Formula & Space group & Functional & Average high-frequency dielectric constant & Zero-frequency electronic refractive index (directional average) \\
\hline
CsRbIn2Br6 & Cm & DFT (PBEsol) & 3.102 & 1.761 \\
SrSF6 & C2/m & SG4 & 2.346 & 1.532 \\